{"compound": "near-interface V_Ge in a SiO2/Si0.5Ge0.5(001) stack (Si0.5Ge0.5 strained to the Si lattice)", "system": "3.3 Å into the Si0.5Ge0.5 from interface 2, at a site bonded to 2 Ge + 2 Si", "method": "r²SCAN", "remark": "one site in one model; one charge is only metastable; not converged with the cell's size; the same calculation in HSE06 missed its lab check", "energy of the +1/0 transition level relative to the valence-band edge of Si0.5Ge0.5 [eV]": -0.21}